Calculated properties

bare NiSi(010), in the setting Pnma, whose b is the shortest axis, O atom (in OH; bonded to H, and to Si of the surface; accepting an H bond from O) of reacted H2O2 (split into 2 × OH (on Si)), coverage 0.89 per nm²
functional: r²SCAN on r²SCAN+rVV10 geometries
remark: the thin slab distorts; the surface is metastable, as it has a lower form; other products may be lower
ground-state Bader charge of O: -1.44 e
Bader charge on O in the core-hole state, including the charge of the hole: -0.98 e
Bader electrons gained by the adsorbate upon core-hole creation (overestimates the charge transfer): 0.32

hydroxylated (-111) face of monoclinic-phase HfO2 bearing 2.3 terminal and 2.3 bridging OH groups per square nanometer, surface O atom (bonded to 2 Hf, and to C of the adsorbate; 0.9 Å below the adsorbate-free surface's top heavy atom) beside intact adsorbed butanal, coverage 0.76 per nm²
functional: PBEsol ΔSCF on r²SCAN+rVV10 geometries
remark: its lab check passed, but had no case like this; a bond of the surface opens
binding energy Eb of the oxygen 1s level with respect to the vacuum level of the surface without adsorbates (calibrated to one measured line): 536.45 eV
ΔEB(O 1s) relative to the substrate line: 1.10 eV

clean Si(111)-2×2 with adatoms, band of the rock of GeH3 bonded to Si (2 modes per cell) at the reacting site after the step GeH4(g) → GeH3* + H* (at an adatom and the nearest rest atom (bare Si and bare Si)), 1.5 nm² cell
functional: PBEsol
remark: the product may have lower forms
mean harmonic wavenumber weighted by IR intensity: 429 cm-1

beta-Si3N4, Pt_Si, net spin 1 μB at charge -3 and 0 μB at charge -4
functional: r2SCAN
remark: an unsure charge correction; this method missed its lab check
trap level Et − Ev (3-/4-): 3.64 eV
trap depth Ec − Et (3-/4-): 1.35 eV

Ir(111), with a quarter layer of O in fcc hollows (2×2), O atom (in C6H5CoO; bonded to C, and to Ir of the surface) of reacted CoCp(CO)2 (split into C6H5CoO (on Ir) and CO (on Ir)), coverage 0.98 per nm²
functional: RPBE ΔSCF on r²SCAN+rVV10 geometries
remark: not checked against measurements; other products may be lower
core-level O 1s binding-energy shift (relative to O bonded to C in gaseous CoCp(CO)2, after adding the adsorbate-free surface's work function): -2.35 eV

one manganese atom on an unsupported 1H-WS2 monolayer with two neighbouring columns of sulfur removed, where it lands, in a periodic sheet of 77 atoms
functional: HSE06+rVV10 on r²SCAN+rVV10 geometries
HOMO level, with the atom-side vacuum level as zero: -5.57 eV
LUMO energy relative to the vacuum level on the atom's side: -4.47 eV

gaseous Hf(NEtMe)(OMe)3
functional: PBE0-D3(BJ)
Hf-N bond distance, center to ligand: 2.044 Å
Hf-O bond distance, center to ligand: 1.915 Å
intrinsic atomic orbital charge on the central Hf: 1.52 e
central-atom Hf charge from Bader charge analysis: 2.63 e

a-InGaZnO4 (cooling rate 270 K/ps), Ga atom (bonded to 4 O; to 5 O without the defect; 2.38 Å from the defect) at interstitial H (charge +1; as a hydroxyl; nearest metals Zn at 2.2 Å, Ga at 2.4 Å, Zn at 2.6 Å, Zn at 2.7 Å and In at 2.7 Å)
functional: r2SCAN
remark: such values missed their lab check; a learned potential made the glass; the sign means little, as η is near 1
gallium-71 quadrupolar coupling C_Q: 16.5 MHz
ηQ: 0.93